Calculated properties

Crystal, Case, Functional, Absolute value of the imaginary frequency [cm-1], Hirshfeld group charge Q of the atoms originating from the first reactant [e]
gas-phase transition state leading from Co(CH2CHCH2)(CO)2 and H2O to the oxidative-addition product CoH(CH2CHCH2)(OH)(CO)2, singlet pathway, ωB97X-D3(BJ), 1005, 0.17